Simulation summary

When a Cl atom (bonded to Ti; Cl-Ti 2.20 Å) of intact adsorbed TiCl4 on a-HfO₂ (6.7 F/nm²) (adsorbed at a surface density of 0.84 × 10¹⁴ per cm²) is calculated with HSE06 ΔSCF on r2SCAN+rVV10 geometries (remark: its lab check passed, but had no case like this; one small patch, and a learned potential made the glass; the surface is metastable, as it has a lower form; a bond of the surface opens), the core-level Cl 2p3/2 binding energy (from the vacuum level of the adsorbate-free surface, calibrated to one measured line) is 203.74 eV. We ran PBEsol ΔSCF on r2SCAN+rVV10 geometries on a Cl atom (in AlCl2; bonded to Al; one of 2 alike) of the adsorbed product of the step Si-H* + AlCl3 → Si-AlCl2* + HCl on (2×1)-reconstructed Si₀.₅Ge₀.₅(100) with each dimer atom capped by a single H (adsorbed at a surface density of 0.82 × 10¹⁴ per cm²) (remark: its lab check passed, but had no case like this; one random arrangement of the alloy; the product may have lower forms) and found that its core-level Cl 2p3/2 binding energy (from the vacuum level of the adsorbate-free surface, calibrated to one measured line) is 204.14 eV.